Formula	Theory	Distance between the newly bonded Ir and N atoms in the first product [Å]	Mayer bond order of the new Ir-N bond in the first product	Hirshfeld charge of Ir in the first product [e]	Interatomic distance R(H-C) of the newly created bond in the second product [Å]	Mayer bond order of the new H-C bond in the second product
the gas-phase protolysis Ir(CH2CHCH2)(CO)3 + N2H4 → Ir(NH2NH)(CO)3 + CH3CHCH2	ωB97X-D3(BJ)	1.97	0.82	0.01	1.10	0.96